First-principles data

DFT-PBEsol gives w-boron nitride (P6₃mc) (-4.5% uniaxial strain along [11-20], other dimensions held) a strain-induced change in total energy of 39.30 meV/atom and a uniaxial stress σ (positive in tension) of -49.24 GPa.
DFT (r2SCAN) predicts that SrLaPSe (R3m) (+1.6% biaxial strain in the (0001) plane) has a strain-induced change in total energy of 4.963 meV/atom and a direction-averaged in-plane stress σip (positive for tension) of 1.652 GPa.
PBEsol+D3(BJ) predicts that tetragonal Ga₂AlNP₂ (I-4m2) (+3% uniaxial strain along [001], other dimensions held) has a strain-induced change in total energy of 6.805 meV/atom and a uniaxial stress σ (positive in tension) of 4.673 GPa.
DFT (r2SCAN) gives monoclinic RbAsS₂ (Cc) (+2% biaxial strain in the (010) plane) a strain-induced change in total energy of 3.003 meV/atom and a direction-averaged in-plane stress σip (positive for tension) of 0.707 GPa.
PET-OMat-S (machine-learned potential) predicts that tetragonal AuCu₃Zn₄ (P4/mmm) (+4.5% shear strain between [100] and [001]) has a strain-induced change in total energy of 5.517 meV/atom and a τ_shear of 2.859 GPa.
PET-MAD-S 1.6 (machine-learned potential) gives tetragonal Y₂ScInN₄ (P4/mmm) (-1.5% biaxial strain in the (001) plane) a strain-induced change in total energy of 7.411 meV/atom and a direction-averaged in-plane stress σip (positive for tension) of -6.111 GPa.
WC gives cubic titanium orthosilicate (F-43m) (+3% biaxial strain in the (001) plane) a strain-induced change in total energy of 9.527 meV/atom and a direction-averaged in-plane stress σip (positive for tension) of 2.533 GPa.
PET-MAD-S 1.6 (machine-learned potential) gives rhombohedral Zr₃N₂ (R-3m) (+2.4% uniaxial strain along [1-100]) a strain-induced change in total energy of 6.389 meV/atom and a uniaxial stress σ (positive in tension) of 5.696 GPa.